Calculated properties

Task: estimate the LAK on r²SCAN geometries result for a Zn atom (bonded to 4 O; 3.84 Å from the defect) at interstitial H (charge +1; as a hydroxyl; nearest metals Zn at 2.4 Å, Ga at 2.7 Å, Zn at 2.8 Å, Ga at 2.8 Å and Zn at 2.9 Å) in amorphous InGaZnO4 of low density (5.53 g/cm³) (remark: such values missed their lab check; a learned potential made the glass; the sign means little, as η is near 1).
Answer: C_Q (e²qQ/h) of ⁶⁷Zn -35.7 MHz

Task: estimate the HSE06 on r²SCAN geometries result for a Zn atom (bonded to 4 O at 1.95 to 2.04 Å) in amorphous oxide of In and Zn in the atomic ratio 1:3 (defect-free, quenched sample 7) (remark: such values missed their lab check; a learned potential made the glass).
Answer: C_Q (e²qQ/h) of ⁶⁷Zn 18.0 MHz

Task: estimate the LAK on r²SCAN geometries result for a Zn atom (bonded to 4 O; 1.98 Å from the defect) at an O vacancy (charge +2; the missing O was bonded to 1 In and 3 Zn; nearest metals Zn at 2.0 Å, Zn at 2.0 Å, In at 2.4 Å, Zn at 2.5 Å and Zn at 2.9 Å) in amorphous In-Ga-Zn-O (In:Ga:Zn = 1:3:6) (remark: such values missed their lab check; a learned potential made the glass).
Answer: C_Q (e²qQ/h) of ⁶⁷Zn 26.8 MHz

Task: estimate the HSE06 on r²SCAN geometries result for a Zn atom (bonded to 4 O; 2.97 Å from the defect) at interstitial H (charge +1; as a hydroxyl; nearest metals In at 2.5 Å, In at 2.6 Å, In at 2.7 Å, Ga at 2.7 Å and Zn at 3.0 Å) in amorphous In-Ga-Zn oxide (In:Ga:Zn = 5:1:6) (remark: such values missed their lab check; a learned potential made the glass).
Answer: C_Q (e²qQ/h) of ⁶⁷Zn 19.3 MHz

Task: estimate the LAK on r²SCAN geometries result for a Zn atom (bonded to 4 O; 2.69 Å from the defect) at an O vacancy holding one H (charge -1; as H on metal; the missing O was bonded to 1 In, 1 Ga and 1 Zn; nearest metals Zn at 1.7 Å, Ga at 1.7 Å, In at 2.3 Å, In at 2.8 Å and Zn at 3.2 Å) in amorphous In-Ga-Zn-O (In:Ga:Zn = 2:1:3) (remark: such values missed their lab check; a learned potential made the glass; it may ionize in a larger cell; metals trap two of the electrons, and in HSE06 such forms are almost never as stable as charge +1).
Answer: C_Q (e²qQ/h) of ⁶⁷Zn 24.2 MHz

Q: What does LAK on r²SCAN geometries give for a Zn atom (bonded to 4 O; 2.80 Å from the defect) at interstitial H (charge +1; as a hydroxyl; nearest metals Zn at 2.5 Å, Zn at 2.5 Å, Zn at 2.5 Å, Zn at 2.8 Å and Zn at 2.8 Å) in amorphous oxide of Ga and Zn in the atomic ratio 1:2 (remark: such values missed their lab check; a learned potential made the glass)?
A: The C_Q (e²qQ/h) of ⁶⁷Zn is -16.2 MHz.

Q: What does r2SCAN meta-GGA give for a Zn atom (bonded to 4 O; 3.43 Å from the defect) at interstitial H (charge -1; as a hydroxyl; nearest metals Zn at 2.3 Å, In at 2.4 Å, Zn at 2.5 Å, Zn at 2.6 Å and In at 3.1 Å) in amorphous oxide of In and Zn in the atomic ratio 1:2 (remark: such values missed their lab check; a learned potential made the glass; it may ionize in a larger cell; metals trap two of the electrons, and in HSE06 such forms are almost never as stable as charge +1; includes a lasting rearrangement of the glass; the sign means little, as η is near 1)?
A: The C_Q (e²qQ/h) of ⁶⁷Zn is -7.9 MHz and the asymmetry parameter η of the electric field gradient tensor is 0.91.

Q: What does r2SCAN meta-GGA give for a Zn atom (bonded to 4 O; 3.54 Å from the defect) at an O vacancy holding one H (charge +1; as H on metal; the missing O was bonded to 3 In and 1 Zn; nearest metals Zn at 1.9 Å, In at 2.1 Å, In at 2.2 Å, In at 2.8 Å and Zn at 3.0 Å) in amorphous In-Ga-Zn-O (In:Ga:Zn = 5:1:3) (remark: such values missed their lab check; a learned potential made the glass)?
A: The C_Q (e²qQ/h) of ⁶⁷Zn is 27.8 MHz and the asymmetry parameter η of the electric field gradient tensor is 0.68.

Q: What does HSE06 on r²SCAN geometries give for a Zn atom (bonded to 4 O at 1.97 to 2.10 Å) in amorphous In-Ga-Zn-O (In:Ga:Zn = 4:1:1) (defect-free, quenched sample 6) (remark: such values missed their lab check; a learned potential made the glass)?
A: The C_Q (e²qQ/h) of ⁶⁷Zn is 20.3 MHz.

Task: estimate the HSE06 on r²SCAN geometries result for a Zn atom (bonded to 4 O at 1.88 to 2.01 Å) in amorphous In-Ga-Zn-O (In:Ga:Zn = 3:1:1) (defect-free, quenched sample 6) (remark: such values missed their lab check; a learned potential made the glass).
Answer: C_Q (e²qQ/h) of ⁶⁷Zn 20.7 MHz

Task: estimate the HSE06 on r²SCAN geometries result for a Zn atom (bonded to 4 O; 2.72 Å from the defect) at an O vacancy (charge 0; the missing O was bonded to 2 In and 2 Zn; nearest metals In at 1.2 Å, Zn at 2.0 Å, In at 2.5 Å, Zn at 2.7 Å and Zn at 3.6 Å) in amorphous In-Zn oxide (In:Zn = 1:5) (remark: such values missed their lab check; a learned potential made the glass).
Answer: C_Q (e²qQ/h) of ⁶⁷Zn -24.5 MHz

Q: What does r2SCAN meta-GGA give for a Zn atom (bonded to 4 O; 2.97 Å from the defect) at interstitial H (charge -1; as a hydroxyl; nearest metals Zn at 2.3 Å, Zn at 2.3 Å, Ga at 2.4 Å, Zn at 2.4 Å and Zn at 2.6 Å) in amorphous oxide of Ga and Zn in the atomic ratio 1:5 (remark: such values missed their lab check; a learned potential made the glass; it may ionize in a larger cell; metals trap two of the electrons, and in HSE06 such forms are almost never as stable as charge +1)?
A: The C_Q (e²qQ/h) of ⁶⁷Zn is -18.3 MHz and the asymmetry parameter η of the electric field gradient tensor is 0.76.

Q: What does LAK on r²SCAN geometries give for a Zn atom (bonded to 4 O; 2.89 Å from the defect) at an O vacancy with one H 2.8 Å away (charge -1; as H on metal; the missing O was bonded to 1 In, 1 Ga and 2 Zn; the metals nearest to the vacant site are Ga at 1.5 Å, In at 1.8 Å, Zn at 2.7 Å, Zn at 2.9 Å and Zn at 3.0 Å) in amorphous In-Ga-Zn oxide (In:Ga:Zn = 3:1:2) (remark: such values missed their lab check; a learned potential made the glass; it may ionize in a larger cell; metals trap two of the electrons, and in HSE06 such forms are almost never as stable as charge +1; the sign means little, as η is near 1)?
A: The C_Q (e²qQ/h) of ⁶⁷Zn is -13.2 MHz.

Q: What does HSE06 on r²SCAN geometries give for a Zn atom (with a share of the trapped electrons; neighbours O at 1.90, 2.01 and 2.46 Å; nearest metal Ga at 2.36 Å; 2.55 Å from the defect) at interstitial H (charge -1; as a hydroxyl; nearest metals Ga at 2.4 Å, Zn at 2.5 Å, Zn at 2.6 Å, Zn at 2.6 Å and Ga at 2.7 Å) in amorphous Ga-Zn oxide (Ga:Zn = 2:1) (remark: such values missed their lab check; a learned potential made the glass; metals trap two of the electrons; includes a lasting rearrangement of the glass)?
A: The C_Q (e²qQ/h) of ⁶⁷Zn is 40.0 MHz and the asymmetry parameter η of the electric field gradient tensor is 0.64.

Q: What does r2SCAN meta-GGA give for a Zn atom (bonded to 4 O at 1.96 to 2.00 Å) (the higher in coupling of 2 such) in amorphous In-Ga-Zn-O (In:Ga:Zn = 1:4:1) (defect-free, quenched sample 3) (remark: such values missed their lab check; a learned potential made the glass)?
A: The C_Q (e²qQ/h) of ⁶⁷Zn is 18.7 MHz and the asymmetry parameter η of the electric field gradient tensor is 0.60.

Task: estimate the LAK on r²SCAN geometries result for a Zn atom (bonded to 4 O; 3.87 Å from the defect) at an O vacancy holding one H (charge -1; as H on metal; the missing O was bonded to 2 In and 2 Zn; nearest metals In at 1.7 Å, In at 2.1 Å, Zn at 2.3 Å, Zn at 2.3 Å and In at 3.2 Å) in amorphous In-Ga-Zn oxide (In:Ga:Zn = 4:2:3) (remark: such values missed their lab check; a learned potential made the glass; metals trap two of the electrons, and in HSE06 such forms are almost never as stable as charge +1).
Answer: C_Q (e²qQ/h) of ⁶⁷Zn 23.0 MHz

Q: What does LAK on r²SCAN geometries give for a Zn atom (bonded to 4 O and 1 H; to 4 O without the defect; 2.08 Å from the defect) at interstitial H (charge -1; as H on metal; nearest metals In at 1.8 Å, Zn at 2.1 Å, Ga at 2.7 Å, Zn at 3.1 Å and Ga at 3.5 Å) in amorphous In-Ga-Zn-O (In:Ga:Zn = 3:2:1) (remark: such values missed their lab check; a learned potential made the glass; usually not the lowest form at this charge)?
A: The C_Q (e²qQ/h) of ⁶⁷Zn is 23.9 MHz.

Q: What does HSE06 on r²SCAN geometries give for a Zn atom (bonded to 4 O at 1.90 to 2.10 Å) in amorphous In-Ga-Zn-O (In:Ga:Zn = 2:1:2) (defect-free, quenched sample 5) (remark: such values missed their lab check; a learned potential made the glass)?
A: The C_Q (e²qQ/h) of ⁶⁷Zn is 22.1 MHz.

Q: What does LAK on r²SCAN geometries give for a Zn atom (bonded to 4 O; 3.01 Å from the defect) at interstitial H (charge -1; as H on metal; nearest metals In at 1.8 Å, In at 1.9 Å, Zn at 2.7 Å, Zn at 3.0 Å and In at 3.2 Å) in amorphous In-Ga-Zn-O (In:Ga:Zn = 2:1:1) (remark: such values missed their lab check; a learned potential made the glass; usually not the lowest form at this charge)?
A: The C_Q (e²qQ/h) of ⁶⁷Zn is 23.3 MHz.

Q: What does LAK on r²SCAN geometries give for a Zn atom (bonded to 5 O; 3.80 Å from the defect) at an O vacancy holding two H (charge 0; as two H on metals; the missing O was bonded to 1 In and 2 Ga; nearest metals Ga at 2.0 Å, In at 2.1 Å, Ga at 2.5 Å, In at 3.0 Å and Ga at 3.4 Å) in amorphous In-Ga-Zn-O (In:Ga:Zn = 2:3:1) (remark: such values missed their lab check; a learned potential made the glass)?
A: The C_Q (e²qQ/h) of ⁶⁷Zn is 19.4 MHz.

Q: What does HSE06 on r²SCAN geometries give for a Zn atom (bonded to 4 O; 3.78 Å from the defect) at an O vacancy (charge 0; the missing O was bonded to 1 In and 3 Zn; nearest metals In at 1.9 Å, Zn at 2.0 Å, Zn at 2.3 Å, Zn at 2.4 Å and In at 2.9 Å) in amorphous oxide of In and Zn in the atomic ratio 1:1 (remark: such values missed their lab check; a learned potential made the glass; it may ionize in a larger cell)?
A: The C_Q (e²qQ/h) of ⁶⁷Zn is -32.4 MHz.

Task: estimate the LAK on r²SCAN geometries result for a Zn atom (bonded to 4 O; 3.92 Å from the defect) at an O vacancy (charge 0; the missing O was bonded to 2 In and 1 Ga; nearest metals Zn at 1.5 Å, Ga at 1.8 Å, In at 2.2 Å, In at 2.4 Å and In at 3.7 Å) in amorphous In-Ga-Zn oxide (In:Ga:Zn = 1:2:1) (remark: such values missed their lab check; a learned potential made the glass).
Answer: C_Q (e²qQ/h) of ⁶⁷Zn 17.3 MHz

Q: What does HSE06 on r²SCAN geometries give for a Zn atom (neighbours O at 1.92, 1.94 and 2.08 Å; H at 1.59 Å; nearest metal Zn at 2.83 Å; 1.59 Å from the defect) at interstitial H (charge -1; as H on metal; nearest metals Zn at 1.6 Å, Zn at 1.8 Å, Ga at 3.1 Å, Ga at 3.1 Å and Zn at 3.3 Å) in amorphous oxide of Ga and Zn in the atomic ratio 1:1 (remark: such values missed their lab check; a learned potential made the glass; usually not the lowest form at this charge; the sign means little, as η is near 1)?
A: The C_Q (e²qQ/h) of ⁶⁷Zn is 19.7 MHz and the asymmetry parameter η of the electric field gradient tensor is 0.93.